DFT results

low-density non-crystalline InGaZnO4 (mass density 5.53 g/cm³), O atom (bonded to 1 In, 1 Ga and 1 Zn; to 1 In, 2 Ga and 1 Zn without the defect; 2.77 Å from the defect) at an O vacancy (charge 0; the missing O was bonded to 1 In, 1 Ga and 1 Zn; nearest metals Ga at 1.6 Å, In at 1.8 Å, Zn at 1.9 Å, Zn at 3.1 Å and Zn at 3.1 Å)
functional: HSE06 on r²SCAN geometries
remark: such values missed their lab check; a learned potential made the glass; includes a lasting rearrangement of the glass
electric quadrupole coupling constant C_Q of the O-17 nucleus: 4.76 MHz